H-passivated Si(100)-2×1 surface made up of H–Si–Si–H dimers, band of the bend of SiH bonded to three Si (6 modes per cell) at the reacting site before the step Si-H* + Hf(NEtMe)4 → Si-Hf(NEtMe)3* + HNEtMe, 1.2 nm² cell by r2SCAN+rVV10 (remark: not checked against measurements; this method's intensities are noisy on Si and Ge, and weak ones by twofold or more) => infrared intensity per cell for polarization perpendicular to the surface 0.4 km/mol